First-principles data

We ran r²SCAN+SOC on the (101̄0) Zr₃IrGa₅ surface (P6̄2m) (slab thickness = 23.0 Å) (remark: doubtful: it includes the strain energy of another functional's geometry) and found that its surface energy is 1.51 J m-2.

We ran AM05 on Ba₃In₂Bi₂Sb₂ (Cm) (remark: doubtful: it includes the strain energy of another functional's geometry) and found that its ΔH_mix relative to Ba₃In₂Bi₄ (C2/m) and Ba₃In₂Sb₄ (C2/m) is 2.795 meV per atom.

When the (111) Ca₆Mg₂O surface (Fm3̄m) (slab thickness = 5.8 Å) is calculated with r2SCAN, the E_vac − E_F is 3.36 eV.

When D019 WIr3 (P63/mmc) is calculated with HSE06, the DOS within ~0.4 eV of E_F is 0.451 states/eV per atom.